Computed values

When tetragonal In₃PTe₂ [I4/mmm] is calculated with DFT (PBEsol), the bulk modulus is 57 GPa.

We ran rigid-ion Morse (force field) on rhombohedral Ba₃Sc₄O₉ [R3̄m] and found that its bulk modulus is 130 GPa.

We ran PET-OMAD-S (machine-learned potential) on cubic LaAu₄Zn [F4̄3m] and found that its bulk modulus is 110 GPa.

We ran DFT (PBEsol) on tetragonal AlB₄P₄Sb [I4̄] and found that its bulk modulus is 133 GPa.

We ran DFT (PBEsol) on orthorhombic BeZnS₂ [Pmn2₁] and found that its bulk modulus is 86 GPa.

We ran MACE-MPA-0 (machine-learned potential) on tetragonal Li₃InAl₂Se₆ [I4̄] and found that its bulk modulus is 33 GPa.

We ran SevenNet-0 (machine-learned potential) on rhombohedral MgCdZnS₃ [R3m] and found that its bulk modulus is 57 GPa.

We ran DFT (PBEsol) on tetragonal IrNiSn₄ [P4/mmm] and found that its bulk modulus is 111 GPa.

We ran PET-OMAD-S (machine-learned potential) on orthorhombic TaNb₂AsP₂ [Imm2] and found that its bulk modulus is 178 GPa.

We ran DFT (PBEsol) on Ta2WMoC4 [Pmm2] and found that its bulk modulus is 346 GPa.

When orthorhombic RbLi₂F₃ [Immm] is calculated with DFT (PBEsol), the bulk modulus is 49 GPa.

When cubic Ru₄Ni₃PdP₄ [P4̄3m] is calculated with BEEF-vdW, the bulk modulus is 207 GPa.